MS-PBEl predicts that Ga at the In position (GaIn) in hexagonal InHf$_3$N$_2$ (space group P6$_3$/mmc, #194) (site fraction 1/6) has an electronic DOS in a window of about ±0.4 eV centered on the Fermi energy of 0.421 states/eV per atom.